Calculated properties

| formula | case | functional | remark | E_seg relative to a substitutional site in bulk NiSi (negative if bound) [eV] |
|---|---|---|---|---|
| Sb substituting for Si at the (011) twin boundary in MnP-type NiSi | substituting for Si 0.9 Å from the boundary plane, one solute atom per 0.66 nm² | r2SCAN | not checked against measurements | -0.24 |